DFT results

Calculations on Ba2Pt in R-3m, rhombohedral with rev-vdW-DF2 yield a net magnetization of 0.0 Bohr magnetons per atom.
With DFT-r2SCAN, we obtain for Ba2NbVRe2O14 in R3 a net magnetization of 0.0 Bohr magnetons per atom.
With r²SCAN+rVV10, we obtain for tetraindium triselenide in Pnnm, orthorhombic a net magnetization of 0.0 Bohr magnetons per atom.
With DFT-r2SCAN, we obtain for CuHg in P4/nmm, tetragonal a net magnetization of 0.0 Bohr magnetons per atom.
With DFT-HSE06, we obtain for HfZnAs2 in P3m1, trigonal a net magnetization of 0.0 Bohr magnetons per atom.
Calculations on Mg2ZnTe3 in C2/m, monoclinic with r²SCAN+rVV10 yield a net magnetization of 0.0 Bohr magnetons per atom.
Calculations on MgPd2As in Pnma, orthorhombic with DFT-r2SCAN yield a net magnetization of 0.0 Bohr magnetons per atom.
Calculations on Mo5P6 in P-62m, hexagonal with DFT-r2SCAN yield a net magnetization of 0.0 Bohr magnetons per atom.
Calculations on TiSi7C8 in F-43m, cubic with r²SCAN+rVV10 yield a net magnetization of 0.0 Bohr magnetons per atom.
With DFT-r2SCAN, we obtain for Ca3InP3 in Pnma, orthorhombic a net magnetization of 0.0 Bohr magnetons per atom.
Calculations on LiInP2Se6 in P-31c, trigonal with r²SCAN+rVV10 yield a net magnetization of 0.0 Bohr magnetons per atom.
Calculations on La4Ni3IrAl4 in Pm, monoclinic with r²SCAN+rVV10 yield a net magnetization of 0.0 Bohr magnetons per atom.
With r²SCAN+rVV10, we obtain for Li3Sr2Bi in R-3m, rhombohedral a net magnetization of 0.0 Bohr magnetons per atom.
With DFT-r2SCAN, we obtain for Li2Be7Nb2O11 in P3m1, trigonal a net magnetization of 0.0 Bohr magnetons per atom.
With DFT-r2SCAN, we obtain for Ni7CoOSe15 in P1 a net magnetization of 0.0 Bohr magnetons per atom.
With DFT-r2SCAN, we obtain for Ba4La2Cu5TaO14 in P4/mbm, tetragonal a net magnetization of 0.0 Bohr magnetons per atom.
With DFT-r2SCAN, we obtain for TaCo4Ga3 in Pmmn, orthorhombic a net magnetization of 0.3 Bohr magnetons per atom.
Calculations on (NH4)3CuAl4(NH3)F16 in P1, triclinic with r²SCAN+rVV10 yield a net magnetization of 0.0 Bohr magnetons per atom.
Calculations on Cu15RhB16Se16S16 in P1, triclinic with r²SCANh yield a net magnetization of 0.0 Bohr magnetons per atom.
With DFT-r2SCAN, we obtain for AcFe9Si4 in I4/mcm, tetragonal (remark: the magnetic order is undecided) a net magnetization of 1.6 Bohr magnetons per atom.
Calculations on ordered Ba0.5Sr1.5InO3Cl in P-421m, tetragonal with r²SCAN+rVV10 yield a net magnetization of 0.0 Bohr magnetons per atom.
With DFT-r2SCAN, we obtain for BaZr4N6 in P2/c, monoclinic a net magnetization of 0.0 Bohr magnetons per atom.
Calculations on NiTe2O5 in Pbcn, orthorhombic with r²SCAN+U yield a net magnetization of 0.0 Bohr magnetons per atom.
With DFT-r2SCAN, we obtain for C15 TiFe2 a net magnetization of 1.1 Bohr magnetons per atom.